| Formula | Symmetry | Theory | Permittivity at 633 nm (ε1) | Permittivity at 633 nm (ε2) |
|---|---|---|---|---|
| V2ZrScSb2 | I4mm | r²SCAN | 2.2 | 18 |
| CdTi2C MAX phase | - | r²SCAN | 0.36 | 14 |